With PBE+D3(BJ), we obtain for HfZrBr7Cl (space group P1) an energy of mixing from HfZrCl8 and HfZrBr8 in the P2 structure of 1.189 meV/atom.